{"compound": "bare MgO(100)", "system": "C atom (bonded to 3 F and C; C-F 1.33 to 1.37 Å, C-C 1.53 Å) of intact adsorbed hexafluoroacetylacetone (enol), coverage 0.71 per nm²", "method": "r²SCAN ΔSCF on r²SCAN+rVV10 geometries", "remark": "not checked against measurements; at best metastable, as a reacted form is lower; a bond of the surface opens", "initial-state part of the C 1s shift (relative to C bonded to 3 F and C in gaseous Hhfac, 1.34, 1.34, 1.34 and 1.52 Å from its heavy neighbours) [eV]": -1.54}
{"compound": "SiO2 (nitrided) on SiC (4H polytype, polar planes)", "system": "C atom (bonded to 4 Si at 1.87 to 1.90 Å; 2.4 Å from the defect's centre; 3.3 Å into the 4H-SiC from the interface at the C face (000-1) of 4H-SiC) at interstitial H (charge 0; spin moment 1 μB; 2.1 Å into the 4H-SiC from the interface at the C face (000-1) of 4H-SiC) in a stack", "method": "PBEsol ΔSCF on HSE06 geometries", "remark": "atoms' shifts narrowly missed their lab check; one small model of the interface", "C 1s ΔBE (initial-state part, ref. mean BE inside 4H-SiC without the defect) [eV]": 0.05, "C 1s final-state shift with respect to the mean line in the interior of pristine 4H-SiC [eV]": 0.01}